Simulation summary

Q: What does r²SCAN give for the cerium nickel zinc silicide Ce2Ni3ZnSi4 (#115)?
A: The maximum local moment m_max is 0.66 μB, the Js is 0.00 T, the absolute spin polarisation at the Fermi level is 0.00 % and the min(E_non-FM) − EFM is -9 meV per magnetic atom.

Task: estimate the r²SCAN result for La3YO (Pm-3m).
Answer: line resistivity at 8 nm linewidth and 300 K (square cross-section, r2SCAN with any spin-orbit coupling correction) 56.0 micro-ohm cm, τ_Drude (300 K, r2SCAN, SOC-corrected where applicable) 8.0 fs, phonon-limited resistivity at 77 K from the Ziman formula (r2SCAN, including any spin-orbit correction) 7.81 micro-ohm cm, ħω_p (r2SCAN, incl. any SOC correction) 4.02 eV, temperature coefficient of the phonon-limited resistivity at 300 K (r2SCAN, with any spin-orbit correction) 0.346 % per K and maximum-to-minimum directional resistivity ratio from r2SCAN with any spin-orbit coupling correction 1.00

Task: estimate the r²SCAN result for delafossite CuAlO2 (#166).
Answer: net magnetization 0.00 μB/atom

Q: What does PBEsol+U+V give for Co2Te3O8 (#15) (element: Co)?
A: The average Hubbard interaction ⟨U⟩ by the linear-response (LR) method is 7.88 eV, the metal–ligand Hubbard ⟨V⟩ (LR) is 0.96 eV and the fraction of d character at the top of the valence band in PBEsol+U+V is 6 %.

Task: estimate the r²SCAN result for the palladium iridium fluoride PdIr2F9 (#150).
Answer: phonon mean free path at which the normalized cumulative κL reaches 0.5 (BTE with r2SCAN, T = 300 K) 28.4 nm and four-phonon (4ph) share of scattering among the phonons responsible for heat transport at 300 K from the Peierls–Boltzmann equation in r2SCAN 16.4 %

Q: What does HSE give for Rb4MgCl6 (R-3c)?
A: The calculated Eg (direct) is 6.26 eV and the calculated band gap with SOC is 6.21 eV.

Q: What does r2SCAN+rVV10 give for the Hf-Bi compound Hf2Bi (#139)?
A: The ρ is 13.66 g/cm^3, the E_hull (compound itself excluded from the hull) is 77 meV atom⁻¹, the E_coh is 5.47 eV per atom and the DOS at the Fermi level is 0.74 per eV per atom.

Task: estimate the r²SCAN result for the Fe-Co compound Fe5Co3 (#229).
Answer: V/N 11.4 Å³ per atom

Q: What does r²SCAN give for the calcium gallium iridium oxide Ca2GaIrO6 (#14)?
A: The bulk elastic modulus is 181 GPa.

Task: estimate the r²SCAN result for a (001)-oriented surface of iron aluminum silicide FeAl3Si2 (#60) (non-spin-polarized).
Answer: surface energy per unit area 1.43 J/m^2

Task: estimate the HSE result for ordered Cd0.75Zn0.25Te (#121) (temperature: 300).
Answer: component of the lattice thermal conductivity tensor along c at 300 K (DFT-HSE06, BTE) 4.99 W/m-K

Task: estimate the AMSET without the carriers' screening of phonons (r2SCAN's bands fitted to HSE06's, with spin-orbit coupling) result for the rubidium telluride Rb2Te2 (#189).
Answer: μe (AMSET, 300 K) 36 cm2/V·s, AMSET power factor at 300 K and optimal electron doping 10.8 μW/(cm K²), Seebeck coefficient calculated with AMSET at 300 K and an electron concentration of 10¹⁹ cm⁻³ -299 uV/K, zT_max (n-type, 300 K, assumed κ_lat) 0.19, μe (AMSET, 300 K, second-best axis) 2 cm2/V·s and polar optical phonon scattering rate of electrons in the pure crystal at 300 K 171.7 per ps

Task: estimate the HSE result for the lutetium magnesium sulfide Lu2MgS4 (#62).
Answer: calculated Eg (direct) 3.54 eV, calculated band gap with SOC 3.50 eV, ρ 5.06 g/cm^3 and E_hull (compound itself excluded from the hull) 31 meV atom⁻¹

Q: What does r²SCAN give for the yttrium nickel manganese oxide Y4NiMn3O12 (#2)?
A: The ρ is 5.82 g/cm^3, the E_hull (compound itself excluded from the hull) is 6 meV atom⁻¹ and the E_coh is 6.19 eV per atom.

Q: What does r2SCAN+rVV10 give for a stannite Cu2CdSnTe4(001) slab?
A: The IP is 4.84 eV.

Task: estimate the r²SCAN result for the Ca-Ag-Sn compound Ca3Ag2Sn3 (#63).
Answer: enthalpy of formation -0.58 eV per atom